Calculated properties

Compound & Case & Functional & Remark & Result \\
\hline
Ga2O3 (amorphous) & O atom (bonded to 3 Ga; 3.26 Å from the defect) at an O vacancy holding one H (charge +1; as H on metal; the missing O was bonded to 3 Ga; nearest metals Ga at 1.9 Å, Ga at 2.2 Å, Ga at 2.3 Å, Ga at 3.3 Å and Ga at 3.7 Å) & LAK on r2SCAN geometries & such values missed their lab check; a learned potential made the glass & quadrupole coupling C_Q of ¹⁷O 4.50 MHz \\
V_O with added F near the a-HfO2/a-InGaZnO4 interface & depth in a-InGaZnO4 = 6.3 Å, relative to interface 1 & HISS & one site in one model; shallow levels aren't counted & stable charge across the gap of amorphous InGaZnO4 1 e \\
fluorine substituting for oxygen in amorphous indium gallium zinc oxide (In:Ga:Zn = 3:2:1) & for E_F at the conduction band minimum and ½F2 and ½O2 reservoirs, at the oxygen site formerly bound to gallium at 1.86 and 1.95 Å and indium at 2.15 Å & DD-PBE0 & a learned potential made the glass; not checked against measurements; one site in one model & formation energy (charge -1) 0.47 eV \\
interstitial H in amorphous In-Ga-Zn oxide (In:Ga:Zn = 1:1:2) & mean over samples & HSE06 & a learned potential made the glass; the activation energy is too high, to judge by measurements & long-range migration barrier from the deepest site (charge +1) 1.27 eV \\